Cd₃Cs₂Te₄ (Ibam), (001) surface by r2SCAN+rVV10 -> ionisation energy 3.1 eV
BiAuO2 (C2/c), (010) surface by r²SCAN -> ionisation energy 3.6 eV